Simulation summary

OH-terminated α-cristobalite SiO2(101), 4.9 single SiOH/nm², reaction O-H* + V(NEtMe)4 → O-V(NEtMe)3* + HNEtMe (first ligand exchange), 1.63 nm² slab cell
functional: r2SCAN+rVV10
remark: the saddle covers only a later part of the step
ZPVE correction to the barrier height, referenced to the path's starting point: 0.00 eV
change in the transition-state energy on including ZPE, versus separated reactants: 0.07 eV

pristine GaAs(110), etch step CH3F(g) → CH3 (on 1 As) + F (on 1 Ga) (CH3F breaking its C-F bond), periodic slab with a lateral area of 1.35 nm²
functional: r2SCAN+rVV10
ΔZPE‡ (relative to the adsorbed state): -0.03 eV
transition-state ZPVE relative to that of the separated reactants: -0.01 eV
ZPE correction to the reactant adsorption energy: 0.03 eV
vibrational zero-point correction to the product energy with respect to the infinitely separated reactants: -0.01 eV

Ge(100)-(2×1):SH,H with one SH and one H per dimer and the SH groups aligned along one side of the row, reaction S-H* + SiH3(NiPr2) → S-SiH3* + HNiPr2 (first ligand exchange), 1.28 nm² slab cell
functional: r2SCAN+rVV10
ΔZPE‡ (transition state minus adsorbed state): -0.04 eV
change in the transition-state energy on including ZPE, versus separated reactants: -0.03 eV
zero-point energy correction to the adsorption energy before reaction: 0.01 eV
change in the reaction energy on including ZPE, for separated reactants going to separated products: 0.10 eV

β-ZrF4(100) with one added ZrF4 unit, ligand transfer F* + SiCl4 → Cl* + SiFCl3, which hands Cl to the added Zr atom (originally bonded to 6 F; already with 1 Cl in place of as many F), lateral cell area of 1.54 nm²
functional: r2SCAN+rVV10
zero-point energy correction to the activation barrier, relative to the adsorbed state: 0.00 eV
difference in zero-point vibrational energy between the transition state and the separated reactants: 0.03 eV
zero-point correction to the adsorption energy before reaction: 0.02 eV
zero-point correction to ΔE_r, non-interacting reactants to non-interacting products: 0.02 eV

hydroxylated α-Al2O3(0001) with 15.3 bridging OH per nm², reaction O-H* + SiF4 → O-SiF3* + HF (first ligand exchange), periodic cell with a 1.37 nm² cross section
functional: r2SCAN+rVV10
zero-point correction to the barrier height measured from the adsorbed reactants: -0.06 eV
vibrational zero-point contribution to the saddle-point energy relative to the reactants at infinite separation: -0.09 eV
reaction zero-point energy change ΔZPE (infinitely separated reactants to infinitely separated products): -0.08 eV

β-Si3N4(0001) slab whose surface carries 6.0 F atoms and 6.0 NH species per nm², ligand transfer F* + SiCl3(CH3) → Cl* + SiFCl2(CH3), which hands Cl to a top Si atom (originally bonded to 3 N and 1 F), lateral cell area of 1.50 nm²
functional: r2SCAN+rVV10
zero-point energy correction to the activation barrier, relative to the adsorbed state: 0.00 eV
difference in zero-point vibrational energy between the transition state and the separated reactants: 0.01 eV
zero-point correction to the adsorption energy before reaction: 0.02 eV
zero-point correction to ΔE_r, non-interacting reactants to non-interacting products: -0.01 eV

hydroxylated anatase TiO2(001), with 4.7 terminal OH per nm², reaction OH* + HCOOH → O2CH* + H2O (surface group's replacement), 1.28 nm² cell
functional: r2SCAN+rVV10
remark: the saddle covers only a later part of the step
ΔZPE‡ (transition state minus adsorbed state): -0.02 eV
change in the transition-state energy on including ZPE, versus separated reactants: 0.02 eV